DFT results

a-Ga-Zn-O (cation ratio Ga:Zn = 1:2), O atom (bonded to 4 Zn; 3.05 Å from the defect) at an O vacancy (charge 0; the missing O was bonded to 4 Zn; nearest metals Zn at 1.4 Å, Zn at 1.4 Å, Zn at 1.7 Å, Zn at 3.1 Å and Zn at 3.4 Å) / LAK on r2SCAN geometries (remark: such values missed their lab check; a learned potential made the glass) / C_Q(¹⁷O): 1.39 MHz
a-In-Ga-O (cation ratio In:Ga = 1:1), O atom (bonded to 2 In and 2 Ga at 1.89 to 2.29 Å) (the higher in coupling of 2 such), defect-free, quenched sample 8 / LAK on r2SCAN geometries (remark: such values missed their lab check; a learned potential made the glass) / C_Q(¹⁷O): 2.59 MHz
In-Ga-Zn oxide (amorphous, 2:3:1 metal atomic ratio), O atom (bonded to 1 In, 1 Ga and 1 Zn; 3.12 Å from the defect) at an O vacancy (charge +2; the missing O was bonded to 1 In, 1 Ga and 1 Zn; nearest metals Zn at 2.3 Å, In at 2.4 Å, Ga at 2.6 Å, In at 3.0 Å and In at 3.2 Å) / HSE06 on r2SCAN geometries (remark: such values missed their lab check; a learned potential made the glass; includes a lasting rearrangement of the glass) / C_Q(¹⁷O): 3.47 MHz
a-In-Ga-O (cation ratio In:Ga = 1:2), O atom (bonded to 1 In and 2 Ga; 2.57 Å from the defect) at an O vacancy holding one H (charge -1; as H on metal; the missing O was bonded to 3 Ga; nearest metals Ga at 2.0 Å, Ga at 2.0 Å, Ga at 2.6 Å, In at 3.2 Å and Ga at 3.3 Å) / HSE06 on r2SCAN geometries (remark: such values missed their lab check; a learned potential made the glass; metals trap two of the electrons, and in HSE06 such forms are almost never as stable as charge +1) / C_Q(¹⁷O): 5.62 MHz
In-Ga-Zn oxide (amorphous, 4:1:1 metal atomic ratio), O atom (bonded to 3 In and 1 Zn; 3.91 Å from the defect) at an O vacancy with one H 2.5 Å away (charge -1; as H on metal; the missing O was bonded to 4 In; the metals nearest to the vacant site are In at 1.9 Å, In at 2.0 Å, In at 2.0 Å, In at 2.4 Å and In at 3.7 Å) / HSE06 on r2SCAN geometries (remark: such values missed their lab check; a learned potential made the glass; the structure isn't a minimum in HSE06; it may ionize in a larger cell; metals trap two of the electrons, and in HSE06 such forms are almost never as stable as charge +1; includes a lasting rearrangement of the glass) / C_Q(¹⁷O): 2.46 MHz
a-Ga-Zn-O (cation ratio Ga:Zn = 1:5), O atom (bonded to 4 Zn; 3.13 Å from the defect) at interstitial H (charge +1; as a hydroxyl; nearest metals Zn at 2.3 Å, Zn at 2.5 Å, Zn at 2.5 Å, Zn at 2.6 Å and Zn at 2.7 Å) / HSE06 on r2SCAN geometries (remark: such values missed their lab check; a learned potential made the glass) / C_Q(¹⁷O): -1.35 MHz
amorphous form of In2O3, O atom (bonded to 4 In; 3.40 Å from the defect) at interstitial H (charge +1; as a hydroxyl; nearest metals In at 2.5 Å, In at 2.6 Å, In at 2.6 Å, In at 3.0 Å and In at 3.4 Å) / LAK on r2SCAN geometries (remark: such values missed their lab check; a learned potential made the glass) / C_Q(¹⁷O): 5.06 MHz
In-Ga-Zn oxide (amorphous, 2:1:2 metal atomic ratio), O atom (bonded to 1 In, 1 Ga and 1 Zn at 1.80 to 2.10 Å), defect-free, quenched sample 6 / r2SCAN with semicore states (remark: such values missed their lab check; a learned potential made the glass) / C_Q(¹⁷O): 4.67 MHz
In-Ga-Zn oxide (amorphous, 1:1:4 metal atomic ratio), O atom (bonded to 1 In, 1 Ga and 2 Zn at 1.87 to 2.16 Å), defect-free, quenched sample 5 / LAK on r2SCAN geometries (remark: such values missed their lab check; a learned potential made the glass) / C_Q(¹⁷O): -2.32 MHz
a-In-Zn-O (cation ratio In:Zn = 1:2), O atom (bonded to 3 In and 1 Zn; 3.05 Å from the defect) at an O vacancy holding two H (charge 0; as two H on metals; the missing O was bonded to 2 In and 2 Zn; nearest metals In at 2.1 Å, Zn at 2.2 Å, Zn at 2.4 Å, In at 2.8 Å and Zn at 3.0 Å) / r²SCAN (remark: such values missed their lab check; a learned potential made the glass; includes a lasting rearrangement of the glass) / C_Q(¹⁷O): -2.80 MHz / asymmetry parameter η of the electric field gradient tensor: 0.41
a-In-Ga-O (cation ratio In:Ga = 1:5), O atom (bonded to 2 In and 1 Ga at 1.84 to 2.06 Å), defect-free, quenched sample 4 / r2SCAN with semicore states (remark: such values missed their lab check; a learned potential made the glass) / C_Q(¹⁷O): 5.05 MHz
In-Ga-Zn oxide (amorphous, 2:1:1 metal atomic ratio), O atom (bonded to 3 In; 2.65 Å from the defect) at an O vacancy holding one H (charge -1; as H on metal; the missing O was bonded to 1 In, 2 Ga and 1 Zn; nearest metals Ga at 1.6 Å, Ga at 1.6 Å, Zn at 2.1 Å, In at 2.1 Å and In at 3.7 Å) / LAK on r2SCAN geometries (remark: such values missed their lab check; a learned potential made the glass; it may ionize in a larger cell; metals trap two of the electrons, and in HSE06 such forms are almost never as stable as charge +1) / C_Q(¹⁷O): -2.87 MHz
In-Ga-Zn oxide (amorphous, 1:4:1 metal atomic ratio), O atom (bonded to 2 In and 1 Ga; 3.24 Å from the defect) at interstitial H (charge -1; as H on metal; nearest metals Ga at 1.7 Å, Ga at 1.8 Å, Ga at 2.6 Å, Zn at 2.7 Å and In at 3.1 Å) / HSE06 on r2SCAN geometries (remark: such values missed their lab check; a learned potential made the glass; usually not the lowest form at this charge; the sign means little, as η is near 1) / C_Q(¹⁷O): 5.79 MHz
In-Ga-Zn oxide (amorphous, 3:2:1 metal atomic ratio), O atom (bonded to 2 In and 1 Ga; to 3 In without the defect; 2.74 Å from the defect) at an O vacancy holding two H (charge 0; as two H on metals; the missing O was bonded to 2 In, 1 Ga and 1 Zn; nearest metals Zn at 1.7 Å, Ga at 2.0 Å, In at 2.8 Å, In at 2.8 Å and In at 3.2 Å) / HSE06 on r2SCAN geometries (remark: such values missed their lab check; a learned potential made the glass; includes a lasting rearrangement of the glass) / C_Q(¹⁷O): 5.81 MHz
a-In-Ga-O (cation ratio In:Ga = 2:1), O atom (bonded to 1 In and 2 Ga at 1.98 to 2.05 Å), defect-free, quenched sample 8 / LAK on r2SCAN geometries (remark: such values missed their lab check; a learned potential made the glass) / C_Q(¹⁷O): 4.92 MHz
underdense amorphous InGaZnO4 of density 5.53 g/cm³, O atom (bonded to 1 In, 1 Ga and 1 Zn; 3.03 Å from the defect) at two interstitial H from a split H2 (charge 0; as one H on metal and a hydroxyl; the metals nearest to either H are Zn at 1.7 Å, Zn at 1.7 Å, Zn at 2.3 Å, Ga at 2.4 Å and Ga at 2.6 Å) / LAK on r2SCAN geometries (remark: such values missed their lab check; a learned potential made the glass) / C_Q(¹⁷O): 3.36 MHz
amorphous In-Zn oxide (In:Zn = 1:1), O atom (bonded to 2 In and 3 Zn; to 2 In and 2 Zn without the defect; 2.80 Å from the defect) at an O vacancy holding two H (charge 0; as two H on metals; the missing O was bonded to 2 In and 2 Zn; nearest metals Zn at 2.0 Å, In at 2.1 Å, Zn at 2.5 Å, In at 2.7 Å and In at 3.4 Å) / r²SCAN (remark: such values missed their lab check; a learned potential made the glass; the structure isn't a minimum in HSE06) / C_Q(¹⁷O): 1.65 MHz / asymmetry parameter η of the electric field gradient tensor: 0.51
a-Ga-Zn-O (cation ratio Ga:Zn = 1:1), O atom (bonded to 2 Ga and 1 Zn; 2.89 Å from the defect) at interstitial H (charge -1; as a hydroxyl; nearest metals Zn at 2.5 Å, Zn at 2.6 Å, Zn at 3.0 Å, Ga at 3.0 Å and Zn at 3.2 Å) / r²SCAN (remark: such values missed their lab check; a learned potential made the glass; metals trap two of the electrons) / C_Q(¹⁷O): 4.63 MHz / asymmetry parameter η of the electric field gradient tensor: 0.68
In-Ga-Zn oxide (amorphous, 1:2:1 metal atomic ratio), O atom (bonded to 1 In, 2 Ga and 1 Zn; 2.97 Å from the defect) at an O vacancy (charge +2; the missing O was bonded to 1 In, 1 Ga and 1 Zn; nearest metals Zn at 2.4 Å, Ga at 2.8 Å, In at 2.9 Å, Ga at 3.1 Å and Ga at 3.2 Å) / r²SCAN (remark: such values missed their lab check; a learned potential made the glass; the sign means little, as η is near 1) / C_Q(¹⁷O): -2.56 MHz / asymmetry parameter η of the electric field gradient tensor: 0.96
a-In-Zn-O (cation ratio In:Zn = 5:1), O atom (bonded to 2 In and 1 Zn; 3.66 Å from the defect) at interstitial H (charge -1; as H on metal; nearest metals In at 1.9 Å, In at 1.9 Å, In at 3.1 Å, In at 3.3 Å and Zn at 3.4 Å) / LAK on r2SCAN geometries (remark: such values missed their lab check; a learned potential made the glass; usually not the lowest form at this charge) / C_Q(¹⁷O): 4.29 MHz
amorphous Ga-Zn oxide (Ga:Zn = 5:1), O atom (bonded to 3 Ga and 1 Zn at 1.90 to 2.13 Å), defect-free, quenched sample 7 / r2SCAN with semicore states (remark: such values missed their lab check; a learned potential made the glass; the sign means little, as η is near 1) / C_Q(¹⁷O): -2.29 MHz
In-Ga-Zn oxide (amorphous, 2:1:3 metal atomic ratio), O atom (bonded to 1 In, 1 Ga and 2 Zn at 1.86 to 2.25 Å), defect-free, quenched sample 6 / r2SCAN with semicore states (remark: such values missed their lab check; a learned potential made the glass) / C_Q(¹⁷O): -2.55 MHz
a-In-Ga-O (cation ratio In:Ga = 3:1), O atom (bonded to 2 In and 1 Ga; 2.80 Å from the defect) at an O vacancy holding one H (charge -1; as H on metal; the missing O was bonded to 2 In and 2 Ga; nearest metals Ga at 1.8 Å, In at 2.3 Å, In at 2.6 Å, Ga at 3.4 Å and Ga at 3.5 Å) / LAK on r2SCAN geometries (remark: such values missed their lab check; a learned potential made the glass; the structure isn't a minimum in HSE06; it may ionize in a larger cell; metals trap two of the electrons, and in HSE06 such forms are almost never as stable as charge +1; includes a lasting rearrangement of the glass) / C_Q(¹⁷O): 4.70 MHz
amorphous Ga2O3, O atom (bonded to 3 Ga; 2.91 Å from the defect) at interstitial H (charge -1; as a hydroxyl; nearest metals Ga at 2.4 Å, Ga at 2.6 Å, Ga at 2.8 Å, Ga at 2.8 Å and Ga at 2.9 Å) / HSE06 on r2SCAN geometries (remark: such values missed their lab check; a learned potential made the glass; metals trap two of the electrons) / C_Q(¹⁷O): 6.36 MHz
In-Ga-Zn oxide (amorphous, 1:3:6 metal atomic ratio), O atom (bonded to 2 Ga and 1 Zn; 3.30 Å from the defect) at an O vacancy holding one H (charge -1; as H on metal; the missing O was bonded to 1 Ga and 3 Zn; nearest metals Zn at 1.5 Å, Ga at 1.7 Å, Zn at 2.0 Å, Zn at 2.3 Å and Ga at 3.4 Å) / LAK on r2SCAN geometries (remark: such values missed their lab check; a learned potential made the glass; metals trap two of the electrons, and in HSE06 such forms are almost never as stable as charge +1) / C_Q(¹⁷O): 5.27 MHz
amorphous In-Ga-Zn oxide (In:Ga:Zn = 3:1:1), O atom (neighbours Ga at 1.90 Å (which has 5 O), In at 2.17 Å (6 O), In at 2.23 Å (4 O), In at 2.41 Å (5 O); 2.73 Å from the defect) at interstitial H (charge -1; as H on metal; nearest metals Zn at 1.7 Å, In at 1.8 Å, Zn at 2.8 Å, Ga at 3.1 Å and In at 3.2 Å) / r²SCAN (remark: such values missed their lab check; a learned potential made the glass; usually not the lowest form at this charge) / C_Q(¹⁷O): 3.06 MHz / asymmetry parameter η of the electric field gradient tensor: 0.76